bare W(110) versus amorphous Si3N4 with 4.3 NH2 and 4.3 NH per nm², initial uptake of Hf(NO3)4 after the inhibitor bis(dimethylamino)dimethylsilane (100 Pa; a layer with a one-molecule gap in each cell wherever it stays), precursor at 10 Pa | transition-state theory on optB88-vdW//r2SCAN+rVV10 (no better than guessing on published processes) (remark: r2SCAN+rVV10 missed its lab check on sticking probabilities; first steps on ideal surfaces, not a film's selectivity; one patch of a glass that a learned potential made; the slab has a lower form; this approach missed its lab check on selectivity; uptake on Si3N4 may be too high; uptake on W(110) may be too high) | log10 of the W(110)/Si3N4 uptake rate ratio at 150 °C: 0.0 | log10 of the W(110)/Si3N4 uptake rate ratio at 250 °C: 0.5 | log10 of the W(110)/Si3N4 uptake rate ratio at 350 °C: 1.4